DFT-r2SCAN predicts that Cd1 Mg1 S2 (space group P3m1) has an atomic volume of 24.0 Å3/atom.

r2SCAN+rVV10 gives Cl4 Gd1 H2 La1 (space group P-6m2) a ΔEf of -2.11 eV per atom.